| Compound | System | Method | Remark | Result |
|---|---|---|---|---|
| Y substituting for Hf in a stack of a-HfO2 and a-SiO2 between TiN(001) electrodes, with 1.7 extra O per nm² | 2.6 Å from the electrode's outer plane at interface 1 (with the amorphous HfO2), at a site bonded to 1 N + 6 O, 8.6×10¹³ per cm² | HSE | one site in one model; includes a wider rearrangement of the stack; a hybrid's energy for a metal is a doubtful reference; not checked against measurements | E_f at the electrode's Fermi level vs. hcp Y and hcp Hf -0.39 eV |
| a Ti vacancy in a stack of amorphous HfO2 between TiN(001) electrodes | 4.2 Å inside the electrode from interface 1, at a site bonded to 6 N, 8.6×10¹³ per cm² | LAK | one site in one model; not checked against measurements | E^f at the electrode E_F against elemental hcp Ti 2.69 eV |
| extra O atom at an interstitial site in a stack of monoclinic HfO2(010) between Mo(110) electrodes | 6.2 Å from the electrode's outer plane at interface 1, in the monoclinic HfO2, 9.4×10¹³ per cm² | r²SCAN | one site in one model; the defect moves or rebonds away from this site; only one void was searched; not checked against measurements | ΔE_f at the gate-electrode Fermi level, O2 molecules as reference -4.30 eV |